Simulation summary

In4SnGeS2 (space group I-4)
functional: WC
remark: doubtful: it includes the strain energy of another functional's geometry
excess enthalpy over a mechanical mixture of I-42d In2SnS and I-42d In2GeS: 5.999 meV per atom